First-principles data

formula  space group  case  theory  result
ordered Ga0.5Al0.5Sb  P3m1  ε_biax = -0.5% in the (10-10) plane  DFT (PBEsol)  total energy per atom referenced to zero strain 0.486 meV atom⁻¹; mean in-plane stress (negative in compression) -0.543 GPa
hexagonal BaVSe3  P63/mmc  +1.5% biaxial strain in the (0001) plane  MACE-MPA-0 (machine-learned potential)  total energy per atom referenced to zero strain 2.611 meV atom⁻¹; mean in-plane stress (negative in compression) 1.097 GPa
Fe2Co3Ni3  P-4m2  ε_biax = -2.4% in the (001) plane  MEAM (force field)  total energy per atom referenced to zero strain 11.80 meV atom⁻¹; mean in-plane stress (negative in compression) -7.298 GPa
MnFe  Pm-3m  +1.5% uniaxial strain along [111]  MACE-MPA-0 (machine-learned potential)  total energy per atom referenced to zero strain 2.310 meV atom⁻¹; uniaxial stress σ (positive in tension) 4.353 GPa